Calculations on a tetragonal P4mm PbTiO3(001) slab between two Ir-terminated IrAl(001) contacts held at the same potential (16 cation planes thick, ending in TiO2 below and PbO above, CsCl-type IrAl strained to fit the film, abrupt single-domain model, polarized toward the top interface) with r²SCAN+rVV10 (remark: not checked against measurements; the electrode is strained by up to 8.3%) yield a fraction of the bulk out-of-plane polarization retained at the center of the film of 100 %.

With PBE0-D3(BJ), we obtain for gaseous Al(vinyl)3 a dipole moment of 0.00 D, a HOMO level of -7.77 eV, a calculated E_gap (HOMO-LUMO) of 6.24 eV, a ZPVE of 330.7 kJ mol⁻¹, a standard molar entropy S°_m(298 K) of 397 J/(mol K) and a strongest IR band position (harmonic) of 695 cm⁻¹.

With DFT (r2SCAN), we obtain for wurtzite Al0.67Sc0.33N with 4.17% Mg on the cation sublattice and 4.17% O on the anion sublattice (stress-free, one quasi-random Al30Sc16Mg2N46O2 cell, uniform polarization reversal through the layered hexagonal structure) (remark: the same calculation in r2SCAN+rVV10 missed its lab check; real films switch at far lower fields) a forward intrinsic coercive field (maximum-slope estimate from the switching path) of 11.5 MV/cm and an ideal coercive field from the steepest point of the switching energy profile, backward of 11.6 MV/cm.

With HSE06 on r²SCAN geometries, we obtain for a Zn atom (bonded to 5 O; 3.39 Å from the defect) at an O vacancy (charge +2; the missing O was bonded to 2 Ga and 1 Zn; nearest metals Ga at 2.3 Å, Zn at 2.6 Å, Ga at 3.0 Å, Ga at 3.4 Å and Zn at 3.4 Å) in glassy InGaZnO4 (remark: such values missed their lab check; a learned potential made the glass) a zinc-67 quadrupolar coupling C_Q of -17.6 MHz.

With r²SCAN+rVV10, we obtain for the etch step (*Ge)(*GeH)(*Si)SiF + HF(g) + H2O(g) → (*Ge)(*Si)SiF2 + *GeH2 + H2O(g) (HF breaking the Si-Ge dimer bond, with H2O as the proton's relay) on Si0.5Ge0.5(100)-(2×1) with one H per dimer atom (at a site where one Si atom starts bonded to F at 1.61, Si at 2.36, Ge at 2.39, Ge at 2.45 Å, 1.22 nm² cell) (remark: one random arrangement of the alloy; the saddle covers only a later part of the step) an interatomic Si-F distance in the activated complex (bond made by the reaction) of 1.67 Å, an interatomic O-H distance in the activated complex (bond made by the reaction) of 1.01 Å, an interatomic Ge-H distance in the activated complex (bond made by the reaction) of 2.16 Å, a F-H separation at the saddle point (bond broken in the reaction) of 1.53 Å, an O-H separation at the saddle point (bond broken in the reaction) of 1.03 Å and a Si-Ge separation at the saddle point (bond broken in the reaction) of 3.37 Å.

With PBE0-D3(BJ)//ωB97X-D3(BJ), we obtain for the insertion Ti(CH3)Cl3(g) + SiH2(g) → Ti(SiH2Cl)(CH3)Cl2(g) (remark: the same calculation in ωB97M-V missed its lab check on transition metals' reaction enthalpies) an enthalpy of reaction at 298 K of -145.8 kJ mol⁻¹.

With rev-vdW-DF2//r²SCAN+rVV10, we obtain for the reaction O-H* + Ti(NMe2)4 → O-Ti(NMe2)3* + HNMe2 (Ti(NMe2)4 = tetrakis(dimethylamido)titanium) at a full inhibitor layer of butanethiol (bound by BuSH + OH* → C4H9S* + H2O; 2.7 per nm²) on amorphous TiO2 with 4.1 OH per nm² (1.46 nm² cell) (remark: not checked against measurements; a surface atom is drawn up, over an unknown barrier; one patch of a glass that a learned potential made; the separated products may be too high) a ΔE, separated reactants → separated products of -0.64 eV.

With r²SCAN+rVV10, we obtain for the reaction Si-Si + HF → Si-F + H-Si of one molecule with one Si-Si bond in hydrogenated amorphous silicon, with 10% H (modelled as H12Si108) (at one 2.49 Å bond picked for a low transition state, with the attacked Si bonded to 4 Si, and the leaving Si to 4 Si at angles of 82°, 111° and 132° to the bond) (remark: this method missed its lab check on reaction energies; a learned potential made the glass; some cells of the glass have a lower form) an energy change on reaction, starting from the free gas and the gas-free glass (negative when favoured) of -1.66 eV.

With HSE06-D3//r²SCAN+rVV10, we obtain for SF6 adsorbed on 4H-SiC(0001), with one OH on each top Si atom (coverage 1.02 per nm², intact) (remark: not checked against measurements; an idealized termination) an adsorption energy (negative if bound) of -0.20 eV.

With RPBE//rev-vdW-DF2, we obtain for the reaction CH2CH* → C2H2* + H* on Si-terminated NiSi2(111) an activation energy from the adsorbed reactant of 1.61 eV.

With PW6B95-D3(BJ)//ωB97X-D3(BJ) (ωB97X-V for some structures), we obtain for the reactant complex of the gas-phase oxidative addition MoCp(CO)(NO) + HCl → MoHCpCl(CO)(NO) (singlet) (remark: not checked against measurements) a relative enthalpy at 298 K (vs. separated reactants) of -68.4 kJ mol⁻¹.

Calculations on gaseous HfCl2(OtBu) (name: (tert-butoxo)dichlorohafnium) with ωB97M-V without VV10//ωB97X-D3(BJ) (remark: not checked against measurements) yield an α_iso (static, electronic) of 19.0 Å3.

With r²SCAN on r²SCAN+rVV10 geometries, we obtain for a C atom (bonded to H, O and 2 C; C-O 1.41 Å, C-C 1.52 Å) of intact adsorbed Ti(OiPr)4 on hydroxyl-terminated α-Al2O3(0001) at a bridging OH coverage of 15.3 nm⁻² (coverage 0.73 per nm²) a ground-state Bader charge of C of 0.56 e, a q_Bader(C) with the core hole (hole charge included) of -0.52 e and a Bader electrons gained by the adsorbate upon core-hole creation (overestimates the charge transfer) of 0.11.

With DFT (r2SCAN), we obtain for InAs (F-43m) with Si on 3.12% of the As sites (5.6×10²⁰ cm⁻³) (periodic array of neutral dopants, at the undoped r2SCAN+rVV10 lattice, no spin-orbit coupling) (remark: not checked against measurements) a doping-induced valence band edge shift (aligned at the host cores) of 0.091 eV, a band-unfolding weight of the VBM state of 96 %, a Si-projected weight of the valence-band edge of 3.8 %, a doping-induced conduction band edge shift (aligned at the host cores) of 0.099 eV, a fraction of spectral weight preserved at the conduction band edge of 98 % and a Si character of the CBM of 1.2 %.

With rev-vdW-DF2, we obtain for CH2CH2OH(a) → CH2CHOH(a) + H(a) on the Ir(111) facet (remark: not checked against measurements) a reaction energy for separately adsorbed reactants and products of -0.23 eV.

With hybrid DFT (HSE06), we obtain for the fluorine self-interstitial (F(i)) in CaF2 (Fm-3m) (in its lowest form at each charge) (remark: not checked against measurements) a transition level ε(0/-) measured from the VBM of 1.97 eV, a pressure derivative of the (0/-1) level position above the valence-band maximum of 11 meV/GPa and a shift per unit pressure of the (0/-1) trap depth measured from the conduction band edge, E_C − E_T of 65 meV/GPa.

Calculations on oxygen-site selenium (Se(O)) in MgO (Fm-3m) (neutral) with DFT (PBEsol) yield a direction-independent on-site spring constant k of selenium of 22.2 eV/Å².

With harmonic transition-state theory on RPBE//rev-vdW-DF2, we obtain for the dissociation of adsorbed CH3CC into adsorbed CH2CC and H on the Co/Si-terminated CoSi(100) surface a log10(k_1/s⁻¹), forward step, T = 200 °C of 0.0, a log10(k_1/s⁻¹), forward step, T = 300 °C of 2.2, a log10(k_1/s⁻¹), forward step, T = 400 °C of 3.7 and a lg(k_rev/s⁻¹) at 300 °C, site-normalised, unit coverages of 9.2.

Calculations on the reaction [C4H9S]* + AlEt3 → Et* + [C4H9S]AlEt2 (AlEt3 = triethylaluminium) at a full inhibitor layer of butanethiol (bound by BuSH → C4H9S* + ½ H2; 5.9 per nm²) on clean Mo(110) (1.54 nm² cell, gas at 10 Pa) with transition-state theory on optB88-vdW//r²SCAN+rVV10 (remark: not checked against measurements; from a constrained structure, not a true saddle; the final products' energy is unknown; with estimated vibrations) yield a log10 of net reaction events per site per second at 150 °C, disregarding competing reactions of -42.5, a log10 of net reaction events per site per second at 250 °C, disregarding competing reactions of -35.0 and a log10 of net reaction events per site per second at 350 °C, disregarding competing reactions of -29.8.

Calculations on (cyclopentadienyl)trimethoxohafnium adsorbed on a full inhibitor layer of acetic acid (bound by AcOH → C2H3O2* + ½ H2; 7.6 per nm²) on bare Ru(0001) (1.57 nm² cell) with rev-vdW-DF2//r²SCAN+rVV10 (remark: not checked against measurements) yield an adsorption energy of the intact molecule, negative when bound of -0.45 eV.

With ωB97X-D3(BJ), we obtain for the gas-phase reaction WCl5 + C6H5OH → W(OC6H5)Cl4 + HCl (second reactant: a molecular model of a phenolic hydroxyl; surface modeled: an oxidised carbon mask, or a resist) a reaction entropy ΔS_r (298 K, 1 bar) of -15.2 J/(mol K) and a reaction zero-point energy change ΔE_ZPE of -11.7 kJ mol⁻¹.

Calculations on polar orthorhombic (Pca21) ZrO2 with N on 3.12% of the anion sites and compensating vacancies on 1.56% of the O sites ((111) film at +2% biaxial strain, Zr32O61N2 cell, single domain, axis 1 the long one and 3 along the polarization as counted from fluorite) with r²SCAN+rVV10 yield a piezoelectric tensor component e33 at fixed internal coordinates of 0.61 C/m², an e33 − e33^(0), with e33^(0) the clamped-ion term of -1.80 C/m² and a frozen-ion elastic constant C33 of 412 GPa.

Calculations on the adsorbed product of the step MoCl4* → MoCl3* + Cl* (earlier: MoCl5 dissociates at its bond to Cl) on bare Al(111) (coverage 0.91 per nm²) with r²SCAN on r²SCAN+rVV10 geometries (remark: the product may have lower forms) yield a post-adsorption work function φ of 5.11 eV.

With DFT (r2SCAN), we obtain for polar orthorhombic (Pca21) HfO2 with Y on 6.25% of the cation sites and compensating vacancies on 1.56% of the O sites ((001) film at -3% biaxial strain, one quasi-random Hf30Y2O63 cell) (remark: not checked against measurements) a unit-cell parameter a of 5.103 Å, a b-axis lattice parameter of 4.894 Å and a c-axis length of 5.192 Å.

With PBE0-D3(BJ)//ωB97X-D3(BJ), we obtain for the gas-phase electron–WHF4 collision process yielding the WHF3⁺ fragment ion, a neutral F atom and 2 free electrons (remark: not checked against measurements) an E_th (thermochemical, 0 K) of 13.43 eV.

With TASK on r²SCAN geometries, we obtain for SiGe (F-43m) with B on 6.25% of the Si sites (1.5×10²¹ cm⁻³) (ordered alloy, periodic array of neutral dopants, at the undoped r2SCAN lattice, no spin-orbit coupling) (remark: the same calculation in HSE06 missed its lab check) a calculated hole-induced band gap change in the pristine host (jellium model, equal carrier density) of 0.035 eV, an optical effective mass of the undoped host with the same number of holes in a jellium background of 0.322 m_e and an unscreened plasma energy of the undoped host at the same hole concentration with a jellium background of 2.50 eV.

With transition-state theory on ωB97M-V//r²SCAN+rVV10, we obtain for the reaction O-[C3H9Si]* + MoO2Cl2 → O-MoOCl2(O[C3H9Si])* at a full inhibitor layer of (dimethylamino)trimethylsilane (bound by SiMe3(NMe2) + H* → SiC3H9* + C2H7N; 2.8 per nm²) on amorphous SiO2 with 4.1 OH per nm² (1.45 nm² cell, gas at 10 Pa) (remark: not checked against measurements; an unconfirmed saddle; one patch of a glass that a learned potential made; the product can fall back, so it assumes a further step that takes 1 s; the slab has a lower form; with estimated vibrations) a log10 of net reaction events per site per second at 250 °C, disregarding competing reactions of -11.6, a log10 of net reaction events per site per second at 400 °C, disregarding competing reactions of -12.0 and a log10 of net reaction events per site per second at 550 °C, disregarding competing reactions of -12.4.

With ωB97M(2) with measured sublimation enthalpies and rev-vdW-DF2's formation energy of the solid, we obtain for the reaction 8 Al(CH3CH(CH2)CH3)3(g) + TaCl5(g) → Al3Ta(s) + 5 Al(CH3CH(CH2)CH3)2Cl(g) + 14 CH3C(CH2)CH3(g) + 7 H2(g) (remark: the same calculation in ωB97M-V missed its lab check) a 298 K reaction enthalpy of 5.86 eV.

Calculations on the aqueous oxidation of the Si-Si bond of SiH3-SiH3 (a cluster model of silicon) by H2O2 with HCl (3 further explicit waters, etchant at 1 mol/L, its parts already together, one-step oxidation) with LC-ωPBE-D3(BJ)/SMD//B3LYP-D4 (remark: this method missed its lab check) yield a free energy of the pre-reaction complex with respect to the isolated reactants at 25 °C of 32.7 kJ mol⁻¹, a Gibbs energy of the transition state relative to the separated reactants (2 Si-O bonds form, Si-Si breaks, O-O breaks and H transfer, 25 °C) of 163.9 kJ/mol and a Gibbs free energy of the product complex relative to the separated reactants at 25 °C of -469.4 kJ mol⁻¹.

With r²SCAN+rVV10, we obtain for free-standing monolayer 1H-MoSe2 with a vacancy of one Mo and three of its Se neighbours (cut from the upper face) (in a periodic sheet of 77 atoms) a highest filled level relative to the vacuum (upper face) of -5.38 eV and a lowest empty level relative to the vacuum (upper face) of -4.50 eV.

With RPBE on rescaled rev-vdW-DF2 geometries, we obtain for substitutional Si on one Al site 5.8 Å below the Al-terminated RuAl(100) surface (remark: the same calculation in rev-vdW-DF2 missed its lab check on pure metals) an E_sub (Si replacing Al, solid Si and Al as references) of -0.36 eV.

Calculations on surface-bound NbF on silicon-terminated NbSi2(10-12) with rev-vdW-DF2 yield a minimum adsorbate–surface Nb–Si distance of 2.56 Å, a shortest niobium-niobium bond from adsorbate to surface of 3.20 Å and a Nb–F bond distance in the adsorbate of 1.90 Å.